First-principles data

PBEsol run on V2AsC (space group P63/mmc, No. 194) finished: resistivity from phonons at 300 K (in the basal plane) = 33.10 μΩ cm, resistivity from phonons at 300 K (along c) = 21.44 μΩ cm, electron-phonon coupling constant λ = 0.454, electrons' mean free path at 300 K = 4.321 nm [measured: resistivity 130 μΩ cm (300 K)]
r²SCAN run on SrLaPd2As2 (space group P-3m1, No. 164) finished: resistivity from phonons at 300 K (in the basal plane) = 14.78 μΩ cm, resistivity from phonons at 300 K (along c) = 1009 μΩ cm, electron-phonon coupling constant λ = 0.254, electrons' mean free path at 300 K = 13.64 nm
PBEsol run on hexagonal close-packed rhodium, P = 8 GPa finished: resistivity from phonons at 300 K (in the basal plane) = 8.259 μΩ cm, resistivity from phonons at 300 K (along c) = 5.394 μΩ cm, electron-phonon coupling constant λ = 0.442, electrons' mean free path at 300 K = 6.006 nm [measured: Rh (Fm-3m) at ambient pressure: resistivity 4.51 μΩ cm (annealed), electron–phonon coupling constant 0.27 (empirical, from tunnelling, Tc and specific heat)]
r²SCAN run on LaHfP2 (space group R-3m, No. 166), in the unit cell of SrHfP2 finished: resistivity from phonons at 300 K (in the basal plane) = 20.13 μΩ cm, resistivity from phonons at 300 K (along c) = 22.88 μΩ cm, electron-phonon coupling constant λ = 0.350, electrons' mean free path at 300 K = 7.882 nm
r²SCAN run on LaCoIn5 (space group P4/mmm, No. 123) finished: resistivity from phonons at 300 K (in the basal plane) = 13.17 μΩ cm, resistivity from phonons at 300 K (along c) = 23.47 μΩ cm, electron-phonon coupling constant λ = 0.229, electrons' mean free path at 300 K = 12.95 nm
PBEsol run on SrCuIn3 (space group I4mm), on the lattice of LaCuIn3 finished: resistivity from phonons at 300 K (in the basal plane) = 10.26 μΩ cm, resistivity from phonons at 300 K (along c) = 11.26 μΩ cm, electron-phonon coupling constant λ = 0.331, electrons' mean free path at 300 K = 13.05 nm
PBEsol run on YZr3 (space group P63/mmc, No. 194) finished: resistivity from phonons at 300 K (in the basal plane) = 44.45 μΩ cm, resistivity from phonons at 300 K (along c) = 59.01 μΩ cm, electron-phonon coupling constant λ = 0.453, electrons' mean free path at 300 K = 5.201 nm
r²SCAN run on YNi2Ga (space group P63/mmc) finished: resistivity from phonons at 300 K (in the basal plane) = 12.67 μΩ cm, resistivity from phonons at 300 K (along c) = 24.24 μΩ cm, electron-phonon coupling constant λ = 0.327, electrons' mean free path at 300 K = 7.378 nm